Calculated properties

Calculations on an O atom (bonded to 1 In, 2 Ga and 1 Zn; 2.64 Å from the defect) at an O vacancy holding two H (charge 0; as two H on metals; the missing O was bonded to 1 In, 1 Ga and 1 Zn; nearest metals Ga at 1.9 Å, Zn at 2.3 Å, In at 2.5 Å, Ga at 2.8 Å and Ga at 3.1 Å) in InGaZnO<sub>4</sub> with an amorphous structure with LAK on r²SCAN geometries (remark: such values missed their lab check; a learned potential made the glass; includes a lasting rearrangement of the glass) yield a ¹⁷O quadrupolar coupling constant C_Q of 2.68 MHz.